First-principles data

Formula, Symmetry, System, Functional, Remark, Surface energy σ [J m⁻²]
Pt2GaSb, Pmn21, "(100) surface, 3.8 Å film", PET-OMat-S (machine-learned potential), -, 0.7
BeLiAs (001) surface, P4/nmm, 6.1 Å film, PBEsol, doubtful: it includes the strain energy of another functional's geometry, 0.4
B20 manganese monosilicide (001) surface, P213, 6.7 Å film, PBEsol, -, 2.5
monoclinic tungsten diphosphide (100) surface, -, 7.4 Å film, RPBE, doubtful: it includes the strain energy of another functional's geometry, 1.4